[r2SCAN] TaW4 [R-3m]: incompressibility = 298 GPa